DFT (PBEsol) gives AlB2-type YB2 (P6/mmm) an electronic DOS in a window of about ±0.4 eV centered on the Fermi energy of 0.341 states/eV per atom.
DFT-LDA gives Pd₃NiGeSi₃ (No. 6) an electronic DOS in a window of about ±0.4 eV centered on the Fermi energy of 0.287 states/eV per atom.
DFT (PBEsol) gives a neutral vacant Al site (8-fold site) in Al₃Cu₂Ir (No. 65) (supercell of 24 atoms) an electronic DOS in a window of about ±0.4 eV centered on the Fermi energy of 0.246 states/eV per atom.
DFT (PBE) predicts that a neutral vacant Co site in full-Heusler CrCo₂Si (supercell of 32 atoms) has an electronic DOS in a window of about ±0.4 eV centered on the Fermi energy of 0.651 states/eV per atom, a spin polarisation in the vicinity of the Fermi level of 82.28 %, a total magnetic moment per cell of 29 μB and a largest on-site spin moment of 2.073 μB.
DFT (PBE) predicts that As substituting for Sn (site 3 of 4) in Sn2GeSi (P3m1) (1 in 16) has an electronic DOS in a window of about ±0.4 eV centered on the Fermi energy of 0.160 states/eV per atom.
DFT (PBE) gives a Zn dopant on a Cu site (site 3 of 3) in eta2-CuAl (1 in every 15 substituted) an electronic DOS in a window of about ±0.4 eV centered on the Fermi energy of 0.203 states/eV per atom.
In experiments on Fe (Im-3m), the ordered moment is 2.18 μB (for Fe, spin moment, 3d plus 4s, neutron diffraction) and the plasma energy is 3.94 eV (from infrared Drude fit, optical). DFT (PBEsol) gives bcc Fe an electronic DOS in a window of about ±0.4 eV centered on the Fermi energy of 0.937 states/eV per atom, a spin polarisation in the vicinity of the Fermi level of 34.77 %, a largest on-site spin moment of 2.090 μB, a ħω_p (directional average) of 7.022 eV and a ⟨ρλ⟩ (orientational average) of 5.077 10⁻¹⁶ Ω m².
DFT-LDA gives a Br dopant on a Te site (next to 3 Sb) in InSbTe₃ (No. 160) (8.33% Br doping) an electronic DOS in a window of about ±0.4 eV centered on the Fermi energy of 0.291 states/eV per atom.
r2SCAN+D3(BJ) predicts that monoclinic NbTe₂ (No. 12) has an electronic DOS in a window of about ±0.4 eV centered on the Fermi energy of 0.397 states/eV per atom.
DFT (PBEsol) predicts that MgAu2PbSn2 (R3m) has an electronic DOS in a window of about ±0.4 eV centered on the Fermi energy of 0.398 states/eV per atom.
SCAN gives a neutral interstitial C atom in hcp Y (No. 194) (supercell of 36 atoms) an electronic DOS in a window of about ±0.4 eV centered on the Fermi energy of 1.528 states/eV per atom.
optB88-vdW gives Sc4Ir7Si6 (Im-3m) an electronic DOS in a window of about ±0.4 eV centered on the Fermi energy of 0.437 states/eV per atom.